- Si(100)-(2×1), with one Cl on each dimer atom, etch step (*Si)2SiCl2 + Cl(g) → (*Si)SiCl3 + *Si• (Cl• breaking the Si-Si back bond; once the site has reacted with 1 Cl2), 1.18 nm² cell: r2SCAN+rVV10 (remark: includes the strain of a crowded layer; the saddle may be that of another motion) ΔE_ZPE for the barrier measured from the adsorbed state 0.01 eV
- amorphous SiO₂ surface with an OH density of 4.1 nm⁻², reaction O-SiH3* + H2O → O-SiH2(OH)* + H2 (co-reactant's ligand exchange; following O-H* + SiH3(NiPr2) → O-SiH3* + HNiPr2; the grafted Si is bonded to one O of the surface), 1.45 nm² cell: r2SCAN+rVV10 (remark: one patch of a glass that a learned potential made) ZPE(TS) − ZPE(adsorbed state) -0.08 eV, ZPE correction to the transition state energy, referenced to the separated reactants 0.02 eV, ΔZPE_ads before reaction 0.11 eV, zero-point vibrational energy (ZPVE) correction to the reaction energy between separated reactants and separated products -0.08 eV